In₂Ga₃AlP₆ (Cm) (uniaxially strained by -3% along [010]) was studied in DFT-PBEsol, where its lattice parameter along the a axis equals 14.75 Å, its b-axis lattice constant equals 3.816 Å, its c lattice constant equals 9.495 Å, its volumetric mass density equals 4.202 g cm⁻³, its mean nearest-neighbor separation equals 2.376 Å and its shortest In–neighbor distance in the first coordination shell equals 2.495 Å.
MgZnAsCl (P3m1) was studied in DFT (r2SCAN) (remark: doubtful: the cell's symmetry or starting geometry may have kept it from a lower structure), where its lattice parameter along the a axis equals 4.345 Å, its c lattice constant equals 6.332 Å, its volumetric mass density equals 3.209 g cm⁻³, its mean nearest-neighbor separation equals 2.431 Å, its shortest Zn–neighbor distance in the first coordination shell equals 2.289 Å and its longest center-to-vertex distance in the Zn coordination polyhedron equals 2.289 Å.
As measured, LuPO4 (I41/amd) has a = 6.792, c = 5.954 Å (zircon) and a density of 6.53 g/cm³. zircon-type LuPO₄ was studied in DFT-PBEsol, where its lattice parameter along the a axis equals 6.795 Å, its c lattice constant equals 5.952 Å, its volumetric mass density equals 6.524 g cm⁻³, its mean nearest-neighbor separation equals 1.665 Å, its shortest O–neighbor distance in the first coordination shell equals 1.548 Å and its longest center-to-vertex distance in the O coordination polyhedron equals 1.548 Å.
Within DFT (r2SCAN), Li₄TiCO₆ (C2) is found to have a lattice parameter along the a axis of 9.585 Å, a b-axis lattice constant of 5.384 Å, a c lattice constant of 5.604 Å, a volumetric mass density of 2.560 g cm⁻³, a mean nearest-neighbor separation of 1.659 Å and a cell angle beta (conventional cell) of 124.6 degrees.
Within DFT-PBEsol, LiHfZr2 (Pmm2) (at 6 GPa) is found to have a lattice parameter along the a axis of 2.966 Å, a b-axis lattice constant of 4.925 Å, a c lattice constant of 5.318 Å, a volumetric mass density of 7.864 g cm⁻³ and a mean nearest-neighbor separation of 2.966 Å.
Within PBE+U, CaLaNiO4 (Cmcm) is found to have a lattice parameter along the a axis of 5.370 Å, a b-axis lattice constant of 12.24 Å and a c lattice constant of 5.397 Å.
Within PBE+D3(BJ), In6Te2Se3S (Cm) (-4.5% biaxial strain in the (010) plane) is found to have a lattice parameter along the a axis of 16.40 Å, a b-axis lattice constant of 4.238 Å, a c lattice constant of 12.04 Å, a volumetric mass density of 5.765 g cm⁻³, a mean nearest-neighbor separation of 2.642 Å and a shortest S–neighbor distance in the first coordination shell of 2.515 Å.
Within DFT (LDA), YAl₃O₆ (R3) is found to have a lattice parameter along the a axis of 4.979 Å, a c lattice constant of 13.03 Å, a volumetric mass density of 4.733 g cm⁻³, a mean nearest-neighbor separation of 1.888 Å, a shortest Y–neighbor distance in the first coordination shell of 2.132 Å and a longest center-to-vertex distance in the Y coordination polyhedron of 2.132 Å.
NbSnSe₂Te₂ (P6̄m2) (under 3 GPa) was studied in PBE+D3(BJ), where its lattice parameter along the a axis equals 3.661 Å, its c lattice constant equals 12.21 Å, its volumetric mass density equals 7.319 g cm⁻³ and its mean nearest-neighbor separation equals 2.759 Å.
Within DFT-PBEsol, CoPd2NiGe4 (Pm) is found to have a lattice parameter along the a axis of 5.560 Å, a b-axis lattice constant of 3.424 Å, a c lattice constant of 6.057 Å, a volumetric mass density of 8.944 g cm⁻³, a mean nearest-neighbor separation of 2.394 Å and a cell angle beta (conventional cell) of 90.12 degrees.
Ga₂NP (P3m1) was studied in DFT-PBE, where its lattice parameter along the a axis equals 3.554 Å, its c lattice constant equals 5.905 Å, its volumetric mass density equals 4.742 g cm⁻³, its mean nearest-neighbor separation equals 2.090 Å, its shortest Ga–neighbor distance in the first coordination shell equals 1.979 Å and its longest center-to-vertex distance in the Ga coordination polyhedron equals 2.383 Å.
Within DFT-PBEsol, SrCdAsI (Pmm2) is found to have a lattice parameter along the a axis of 4.629 Å, a b-axis lattice constant of 5.169 Å, a c lattice constant of 6.786 Å, a volumetric mass density of 4.110 g cm⁻³ and a mean nearest-neighbor separation of 2.821 Å.
Li₃Al₂Bi₂ (C2/m) (-1.6% (100) biaxial strain) was studied in DFT-PBEsol, where its lattice parameter along the a axis equals 16.86 Å, its b-axis lattice constant equals 4.452 Å, its c lattice constant equals 4.296 Å, its volumetric mass density equals 5.202 g cm⁻³, its mean nearest-neighbor separation equals 2.799 Å and its shortest Bi–neighbor distance in the first coordination shell equals 2.766 Å.
Within DFT-PBE, CsSb₂Se₆ (Fd3̄m) (under 1.5 GPa) is found to have a lattice parameter along the a axis of 13.38 Å, a volumetric mass density of 4.712 g cm⁻³, a mean nearest-neighbor separation of 2.798 Å, a shortest Se–neighbor distance in the first coordination shell of 2.677 Å, a longest center-to-vertex distance in the Se coordination polyhedron of 2.677 Å and a volume change of -4.523 %.
NbW₂MoS₈ (P3m1) (-0.8% (0001) biaxial strain) was studied in PBE+D3(BJ), where its lattice parameter along the a axis equals 3.162 Å, its c lattice constant equals 24.09 Å, its volumetric mass density equals 6.474 g cm⁻³, its mean nearest-neighbor separation equals 2.414 Å, its shortest S–neighbor distance in the first coordination shell equals 2.401 Å and its longest center-to-vertex distance in the S coordination polyhedron equals 2.437 Å.
Li₂AgHF₂ (P3̄m1) (+1.5% (0001) biaxial strain) was studied in DFT-PBEsol, where its lattice parameter along the a axis equals 2.949 Å, its c lattice constant equals 8.082 Å, its volumetric mass density equals 4.385 g cm⁻³, its mean nearest-neighbor separation equals 2.096 Å, its shortest H–neighbor distance in the first coordination shell equals 2.073 Å and its longest center-to-vertex distance in the H coordination polyhedron equals 2.073 Å.
Within DFT-PBEsol, TiTaC2 (R-3m) is found to have a lattice parameter along the a axis of 3.098 Å, a c lattice constant of 15.12 Å, a volumetric mass density of 10.02 g cm⁻³ and a mean nearest-neighbor separation of 2.182 Å.
Within PBE+U, Mn4InO8 (P63mc) is found to have a lattice parameter along the a axis of 6.031 Å and a c lattice constant of 9.693 Å.
Lu₂YSc₃O₉ (P3m1) (-1.5% (0001) biaxial strain) was studied in DFT (r2SCAN), where its lattice parameter along the a axis equals 3.451 Å, its c lattice constant equals 17.33 Å, its volumetric mass density equals 6.670 g cm⁻³, its mean nearest-neighbor separation equals 2.156 Å, its shortest Y–neighbor distance in the first coordination shell equals 2.133 Å and its longest center-to-vertex distance in the Y coordination polyhedron equals 2.133 Å.
Experimentally, CuGaS2 (I-42d) has a = 5.36, c = 10.49 Å (tetragonal) and a density of 4.2 g/cm³ (gallite). Within DFT (r2SCAN), chalcopyrite CuGaS2 (I-42d) is found to have a lattice parameter along the a axis of 5.320 Å, a c lattice constant of 10.51 Å, a volumetric mass density of 4.408 g cm⁻³, a mean nearest-neighbor separation of 2.294 Å, a shortest S–neighbor distance in the first coordination shell of 2.294 Å and a longest center-to-vertex distance in the S coordination polyhedron of 2.294 Å.
Within DFT-PBE, Zn6SSe3Te2 (P3m1) is found to have a lattice parameter along the a axis of 4.129 Å, a c lattice constant of 20.21 Å, a volumetric mass density of 5.101 g cm⁻³, a mean nearest-neighbor separation of 2.481 Å, a shortest Te–neighbor distance in the first coordination shell of 2.600 Å and a longest center-to-vertex distance in the Te coordination polyhedron of 2.666 Å.
As measured, LiTaO3 (R3c) has a = 5.151, c = 13.773 Å (single crystal, 298 K, near-stoichiometric composition) and a density of 7.46 g/cm³ (trigonal (3m), single crystal). Within DFT-PBE, ferroelectric LiTaO₃ (R3c) is found to have a lattice parameter along the a axis of 5.193 Å, a c lattice constant of 13.93 Å, a volumetric mass density of 7.226 g cm⁻³ and a mean nearest-neighbor separation of 1.956 Å.
Within DFT-PBE, AgAlB4C4 (P2/m) (+1% uniaxial strain along [001]) is found to have a lattice parameter along the a axis of 4.714 Å, a b-axis lattice constant of 2.767 Å, a c lattice constant of 7.723 Å, a volumetric mass density of 3.864 g cm⁻³, a mean nearest-neighbor separation of 1.686 Å and a shortest C–neighbor distance in the first coordination shell of 1.546 Å.
ScAlN2 (R-3m) (+1.2% biaxial strain in the (10-10) plane) was studied in DFT-PBE, where its lattice parameter along the a axis equals 3.043 Å, its c lattice constant equals 30.14 Å, its volumetric mass density equals 4.085 g cm⁻³, its mean nearest-neighbor separation equals 2.128 Å, its shortest Al–neighbor distance in the first coordination shell equals 2.077 Å and its longest center-to-vertex distance in the Al coordination polyhedron equals 2.141 Å.
VTiCN (R3m) (-1.5% uniaxial strain along [0001]) was studied in DFT (LDA), where its lattice parameter along the a axis equals 2.936 Å, its c lattice constant equals 14.18 Å, its volumetric mass density equals 5.874 g cm⁻³, its mean nearest-neighbor separation equals 2.053 Å, its shortest C–neighbor distance in the first coordination shell equals 2.033 Å and its longest center-to-vertex distance in the C coordination polyhedron equals 2.081 Å.
Within DFT-PBEsol, Ta₂VC₃ (Immm) is found to have a lattice parameter along the a axis of 3.079 Å, a b-axis lattice constant of 4.361 Å, a c lattice constant of 9.213 Å, a volumetric mass density of 12.05 g cm⁻³ and a mean nearest-neighbor separation of 2.154 Å.
In the lab, CoFe (wairauite, Pm-3m) shows a density of 8.2 g/cm³. Within DFT-PBEsol, CoFe (Cm) is found to have a lattice parameter along the a axis of 8.852 Å, a b-axis lattice constant of 2.787 Å, a c lattice constant of 5.592 Å, a volumetric mass density of 8.735 g cm⁻³, a mean nearest-neighbor separation of 2.409 Å and a cell angle beta (conventional cell) of 108.4 degrees.
In the lab, unstrained Te (selenium type, hexagonal, P3121) shows a = 4.457, c = 5.929 Å. In the lab, unstrained Te (trigonal, P3121) shows a density of 6.2 g/cm³. trigonal Te (-1% (0001) biaxial strain) was studied in PBE+D3(BJ), where its lattice parameter along the a axis equals 4.259 Å, its c lattice constant equals 5.997 Å, its volumetric mass density equals 6.748 g cm⁻³ and its strain along the (0001) plane normal equals 0.777 %.
Measurements on BiAlO3 (perovskite, R3c) at ambient pressure find a density of 8.201 g/cm³ (from unit-cell volume). Within DFT-PBEsol, BiAlO3 (R-3) (at 4.5 GPa) is found to have a lattice parameter along the a axis of 5.007 Å, a volumetric mass density of 7.458 g cm⁻³ and a mean nearest-neighbor separation of 1.932 Å.
Within DFT-PBE, GeSi₅N₈ (Pm) is found to have a lattice parameter along the a axis of 7.718 Å, a b-axis lattice constant of 2.955 Å, a c lattice constant of 7.741 Å, a volumetric mass density of 3.523 g cm⁻³, a mean nearest-neighbor separation of 1.750 Å and a cell angle beta (conventional cell) of 119.8 degrees.
In the lab, unstrained MgO (magnesia, Fm-3m) shows a density of 3.58 g/cm³. In the lab, unstrained MgO (rock-salt, Fm-3m) shows a = 4.21 Å (298 K). MgO (Fm-3m) (-0.8% biaxial strain in the (111) plane) was studied in DFT-PBE, where its lattice parameter along the a axis equals 4.228 Å, its volumetric mass density equals 3.542 g cm⁻³, its mean nearest-neighbor separation equals 2.114 Å, its shortest Mg–neighbor distance in the first coordination shell equals 2.114 Å, its longest center-to-vertex distance in the Mg coordination polyhedron equals 2.114 Å and its strain along the (111) plane normal equals 0.265 %.
Within PBE+D3(BJ), FeZnAsCl (Cm) (+1.2% (001) biaxial strain) is found to have a lattice parameter along the a axis of 14.38 Å, a b-axis lattice constant of 4.084 Å, a c lattice constant of 6.986 Å, a volumetric mass density of 4.295 g cm⁻³, a mean nearest-neighbor separation of 2.389 Å and a shortest Cl–neighbor distance in the first coordination shell of 2.433 Å.